transition-state theory on RPBE with PBEsol's prefactor predicts that a single Ni adatom on Ti(0001) under 3% of biaxial compression (remark: not checked against measurements; probably depends on the cell's size; the clean slab's structure differs between functionals; only a scale, as the barrier is under 3 kT) has a rate constant k_hop(400 °C) per path, easiest direction of 1.9e+11 s⁻¹.
transition-state theory on r2SCAN+rVV10 predicts that an O monomer on Re(0001) (remark: this method missed its lab check on barriers) has a rate constant k_hop(25 °C) per path, easiest direction of 0.0069 s⁻¹, a rate constant k_hop(100 °C) per path, easiest direction of 7.8 s⁻¹, a rate constant k_hop(250 °C) per path, easiest direction of 23000 s⁻¹ and a rate constant k_hop(400 °C) per path, easiest direction of 2e+06 s⁻¹.